Computed values

When an atomically thin sheet of Ge1 S1 Sb2 Te3 is calculated with HSE, the calculated min. direct gap is 0.621 eV.
We ran GGA-PBEsol on Bi2 Ca1 Mn1 (I-4m2) (+1.5% [100] uniaxial strain) and found that its magnetic moment is 0.0 μB per atom.
We ran PET-OMat-S (machine-learned potential) on La1 Mg2 Pt9 (R-3m) and found that its volume per atom is 18 A^3/atom.
When Ag1 Li1 Nb1 O6 Ta1 (R3) (+2% strain along the [0001] axis, no transverse cell relaxation) is calculated with GGA-PBE, the strain energy is 2.401 meV/atom and the uniaxial stress σ (positive in tension) is 3.601 GPa.
We ran r²SCAN on a sheet of TaS2 (+4% biaxial strain in its plane) and found that its D(E) averaged from about 0.2 eV below to about 0.2 eV above E_F is 0.640 states/eV per atom and its avg. in-plane σ_2D (tension > 0) is 4.150 N/m.
We ran GGA-PBE on zinc-blende aluminum phosphide (-1.5% [001] uniaxial strain) and found that its static relative permittivity is 10. When unstrained AlP (zincblende, F-43m) is measured, the static permittivity is 9.8 (298 K).
We ran GGA-PBE on In3 N7 Sc4 (C2/m) (-1% [010] uniaxial strain) and found that its m_e* is 0.91 m₀.
When Ag3 Cu3 Sn2 (Pm) is calculated with SCAN (remark: doubtful: it includes the strain energy of another functional's geometry), the enthalpy of formation is 0.1 eV/atom.
We ran GGA-PBE on ordered Ga1.5Al0.5O3 (R3) (biaxial ε_∥ = +1.5%, (0001) plane) and found that its m_e* is 0.25 m₀.
We ran PBE+D3(BJ) on VSe2 (P-3m1) (on the lattice of SnSe2) and found that its D(E) averaged from about 0.2 eV below to about 0.2 eV above E_F is 1.171 states/eV per atom, its spin polarisation near the Fermi level is 83.11 % and its largest single-site spin moment (m_max) is 1.411 Bohr magnetons.
We ran GGA-PBEsol on Al4 Co1 Nd1 (Pmma) and found that its volume per atom is 17 A^3/atom.
We ran PET-OMat-S (machine-learned potential) on K1 La1 O6 Ti2 (I-42m) (-1% [001] uniaxial strain) and found that its strain energy is 0.928 meV/atom and its uniaxial stress σ (positive in tension) is -2.440 GPa.